First-principles data

## MgLaPdAg in R3m
DFT-LDA results
formation energy: -0.50 eV atom⁻¹

## trigonal SnAuSb in P3m1, under 1.5 GPa
PET-MAD-S 1.6 (machine-learned potential) results
remark: doubtful: it relaxed to a cell whose proportions differ from the given one's by over 8%
lowest optical phonon frequency at Γ (imaginary shown as negative): 78.70 cm⁻¹

## IrPdCuGa in F-43m, +1% biaxial strain in the (001) plane
rev-vdW-DF2 results
V/N: 13.9 Å^3/atom

## monoclinic ScGe₂InSeS₄ in Cm
GGA-PBEsol results
computed smallest valence-to-conduction band gap at the same k-point: 1.025 eV

## cubic RhNbTaTi in F4̄3m
GGA-PBEsol results
density of states N(E) averaged over approximately EF ± 0.2 eV: 0.889 states/eV per atom
GH: 80.15 GPa
Hill-averaged Young's modulus: 212.7 GPa
c11: 345.8 GPa
c12: 133.8 GPa
c44: 66.39 GPa

## cubic Ni₃Nb in Pm3̄m
optPBE-vdW results
remark: without LO-TO splitting
ω_max(Γ): 228 cm⁻¹

## Hf3Zr3C in P1
PET-MAD-S 1.6 (machine-learned potential) results
polycrystalline transverse sound velocity: 2.486 km/s
θD from elastic constants: 298.7 K

## trigonal ordered Ge₀.₂₅Si₀.₇₅ in P3m1, under 4 GPa
GFN1-xTB (tight binding) results
V/N: 21.6 Å^3/atom

## tetragonal ordered AlP₀.₂₅As₀.₅Sb₀.₂₅ in I4̄
r²SCAN results
formation energy: -0.54 eV atom⁻¹

## tetragonal AgNi₅ in P4/mmm
EAM (force field) results
bulk modulus: 132 GPa

## orthorhombic ordered Sn₀.₅Ge₀.₅ in Imm2, shear strain of +3.38% between the [010] and [100] directions
SOGGA results
lowest optical phonon frequency at Γ (imaginary shown as negative): 27.75 cm⁻¹

## tetragonal AgYLaSc in P4mm
DFT-LDA results
V/N: 24.5 Å^3/atom

## rhombohedral SnLa₂CaO₆ in R3
HSE results
computed E_gap: 5.54 eV

## tetragonal ZnFe₆Ge in P4/mmm, (001) plane strained biaxially by -1.6%
r²SCAN results
out-of-plane strain normal to (001): 2.430 %

## Ru3Rh in Pm-3m
GGA-PBEsol results
density of states N(E) averaged over approximately EF ± 0.4 eV: 1.029 states/eV per atom
GH: 217.4 GPa
Hill-averaged Young's modulus: 536.2 GPa
maximum phonon frequency at Γ (simulation cell): 187.8 cm⁻¹
enthalpy of mixing ΔH_mix with respect to pure Fm3̄m rhodium and Fm3̄m ruthenium: -11.69 meV atom⁻¹
isotropic Poisson ratio (VRH): 0.233

## orthorhombic SiTe in Cmc2₁, (010) plane strained biaxially by -1%
HSE06+D3(BJ) results
V/N: 26.2 Å^3/atom